Cr2ZrSe5 (space group Cmc21, no. 36); r2SCAN+rVV10; crystallographic density D_x 5.52 g/cm3; cohesive energy per atom 4.46 eV per atom
BiCuNi2O6 (space group Pc, no. 7); r2SCAN+U+rVV10; crystallographic density D_x 7.85 g/cm3; decomposition energy (negative if stable) 40 meV per atom